Q: What does HSE06 ΔSCF on r²SCAN+rVV10 geometries give for an N atom (in C11H24HfN3; bonded to 2 C and Hf; one of 2 alike) of reacted HfCp(NMe2)3 (split into C9H17HfN2 (on O) and C2H7N (with H from the slab, with no bond to the surface)) on a-HfO2 with OH coverage of 6.7 nm⁻² (coverage 0.84 × 10¹⁴ cm⁻²) (remark: not checked against measurements; one small patch, and a learned potential made the glass; other products may be lower)?
A: The N 1s CLS referenced to N bonded to 2 C and Hf in free CpHf(NMe2)3, average of 3 like atoms is -1.48 eV.